Calculated properties

[r2SCAN+rVV10] OH-terminated α-cristobalite SiO2(101) with 4.9 single Si-OH groups per nm², band of the O-H stretch of weakly hydrogen-bonded OH bonded to Si (the lower in wavenumber of 2 such; one mode per cell) at the reacting site after the step O-H* + HfCp2Me2 → O-Hf(C5H5)2Me* + CH4, 1.6 nm² cell (remark: such values missed their lab check in r2SCAN+rVV10; the product may have lower forms): harmonic wavenumber = 3635 1/cm, harmonic frequency of the deuterated isotopologue (D replacing H) = 2648 1/cm
[r2SCAN ΔSCF on r2SCAN+rVV10 geometries] hydroxylated monoclinic HfO2(-111), with 2.3 terminal OH and 2.3 bridging OH per nm², C atom (in C8H18HfO2; bonded to O and 3 C; one of 2 alike) of the adsorbed product of the step O-H* + O-Hf(OtBu)3* → (O)2Hf(OtBu)2* + tBuOH (earlier: Hf(OtBu)4 binds at O-H and loses OtBu as tBuOH), coverage 0.76 per nm² (remark: not checked against measurements; the product may have lower forms): core-level C 1s binding-energy shift (relative to C bonded to O and 3 C in gaseous Hf(OtBu)4) = -0.41 eV, initial-state part of the C 1s shift (relative to C bonded to O and 3 C in gaseous Hf(OtBu)4) = 0.56 eV, final-state (screening) part of the C 1s shift (relative to C bonded to O and 3 C in gaseous Hf(OtBu)4) = -0.97 eV